First-principles data

We ran PET-OMAD-S (machine-learned potential) on RuZr₅ (P4/mmm, #123) and found that its bulk elastic modulus is 99 GPa.
When Zr3PtCu2Al3 (P-62m) is calculated with GGA-PBEsol, the bulk elastic modulus is 143 GPa.
When Co₂IrCr (Cmcm, #63) is calculated with PET-OMat-S (machine-learned potential), the bulk elastic modulus is 225 GPa.
We ran MACE-MPA-0 (machine-learned potential) on Pt₄NbHf₃Ge₄ (Pm, #6) and found that its bulk elastic modulus is 193 GPa.